DFT results

| formula | symmetry | system | functional | density of states within about 0.2 eV of the Fermi energy [states/eV per atom] | energy relative to the unstrained structure [meV atom⁻¹] | average in-plane normal stress (+ tensile, − compressive) [GPa] |
|---|---|---|---|---|---|---|
| GaTiSb | Fdd2 | +2.4% equibiaxial strain in (010), other strain components zero | DFT (LDA) | 0.379 | 13.62 | 4.853 |